Calculated properties

## Al self-interstitial diffusion along the Σ3 (112)[1-10] symmetric tilt GB in CsCl-type RhAl
r²SCAN results
remark: not checked against measurements; a path might leave an antisite behind
migration barrier in the easiest direction minus the bulk's, plus the segregation energy: -2.52 eV